Calculated properties

SevenNet-0+D3(BJ) (machine-learned potential) predicts that the neutral V_{Hg} defect in Ag₂HgGeTe₄ in No. 82 (32-atom host supercell, chemical potentials taken from the elemental phases) has a formation energy E_f of 0.6 eV. SevenNet-l3i5 (machine-learned potential) predicts that the neutral Fᵢ defect in Lu₆RuO₁₂ in No. 148 (38-atom host supercell, chemical potentials taken from the elemental phases) has a formation energy E_f of -1.4 eV.